Calculated properties

Q: What does HSE06@PBE give for AlGa3As4 (space group Cm)?
A: The theoretical band gap is 1.5 eV.
As measured, Ga0.75Al0.25As (alloy, F-43m) has a band gap of 1.81 eV (film, 300 K, direct, reflectivity).